Calculated properties

Formula & Space group & Case & Method & Remark & Result \\
\hline
Br1 Mo1 Nd1 O4 & P-1 & Mg_Nd center, Wyck. 2i, x/a = 0.14, y/b = 0.13, z/c = 0.73 & r2SCAN with HSE06 band edges & further charges may be stable & number of unpaired non-4f electrons (q = 0) 1; number of unpaired non-4f electrons (q = -1) 0.00 \\
SrBi2Ta2O9 & Aea2 & Bi vacancy, in the growth that favours it most & r2SCAN with HSE06 band edges & By its imaginary polar vibration the perfect crystal would distort at 0 K, and these numbers are for the undistorted form & energy of formation for net charge +3 with the electron chemical potential at the VBM 1.16 eV; energy of formation for net charge +2 with the electron chemical potential at the VBM 1.10 eV; energy of formation for net charge +1 with the electron chemical potential at the VBM 2.08 eV; energy of formation for net charge 0 with the electron chemical potential at the VBM 4.01 eV; energy of formation for net charge -1 with the electron chemical potential at the VBM 5.88 eV; energy of formation for net charge -3 with the electron chemical potential at the VBM 8.40 eV \\
Mg1 O8 Zn7 & Cm & N_O center, Wyckoff position 2a (0.28, 0, 0.67) & r2SCAN with HSE06 band edges & - & trap level Et − Ev (1+/0) 0.86 eV; trap depth Ec − Et (1+/0) 1.95 eV; trap level Et − Ev (0/1−) 1.71 eV; trap depth Ec − Et (0/1−) 1.11 eV \\
diamond-cubic Ge & Fd-3m & N on Ge's site next to interstitial O & HSE06 & - & binding energy (positive = bound) for (N_Ge-Oᵢ)¹⁺ from N_Ge¹⁺ + Oᵢ⁰ 0.74 eV; binding energy (positive = bound) for (N_Ge-Oᵢ)⁰ from N_Ge⁰ + Oᵢ⁰ 0.82 eV; binding energy (positive = bound) for (N_Ge-Oᵢ)¹⁻ from N_Ge¹⁻ + Oᵢ⁰ 0.84 eV \\
O5 Si1 Sr3(001) & P4/ncc & half a plane of Sr termination above O, from the bulk band edges & r2SCAN & - & ionisation energy 2.15 eV \\
Mo₁.₅V₁.₅Ge & Pm-3n & randomly mixed alloy & r2SCAN & - & enthalpy of formation -0.34 eV atom⁻¹ \\
I3 O9 Sm1 & P2₁/c & Ca_Sm center & r2SCAN with HSE06 band edges & - & zero-phonon line (ZPL) for electron capture at q = 0 3.87 eV; reorganization energy for electron capture by the q = 0 defect 1.27 eV; avg. phonon energy (e⁻ capture at q = 0) 49 meV; lower-bound estimate of the Huang–Rhys parameter S for electron trapping in charge state 0 25.6; classical electron capture barrier for charge state 0 1.34 eV; luminescence peak if a centre of charge 0 captures an electron radiatively 2.60 eV \\
BaRu2O6 & P-31m & (11-20) surface, ending in 2 O over O & r2SCAN & - & E − E_VBM of occupied surface states 0.40 eV; empty surface state depth below EC 0.15 eV; isotropic surface stress f (tensile positive) 0.4 N/m \\
La2O3 & - & B migration by the interstitial mechanism, hexagonal, charge +3 & HSE06 & The lowest form's or the saddle's largest moves, in the smaller cell and then in HSE06, add up to over 0.8 Å, so HSE06's value is less sure; this method missed its lab check & migration energy barrier Em within the (0 0 1) plane 1.17 eV \\
As2 Ca1 Mg1 Sr1 & Cmc2₁ & Vac_Sr⁰ center, Sr-rich regime & r2SCAN+rVV10 & - & unrelaxed E_form 5.27 eV; variation of the total magnetic moment 0.0 μ_B \\
Rb2ZnH4 & Pnma & Sr on Rb's site, site 4c at 0.02 0.25 0.18, in equilibrium with the phases into which the crystal would decompose & r2SCAN with HSE06 band edges & - & energy of formation for net charge +1 with the electron chemical potential at the VBM -1.82 eV; energy of formation for net charge -1 with the electron chemical potential at the VBM 7.78 eV \\
δ-AuSn & - & Ge in dilute solid solution & r2SCAN & it replaces Sn; with a chemical potential of -0.26 eV for the replaced atom & dissolution energy from the elemental solute 0.34 eV \\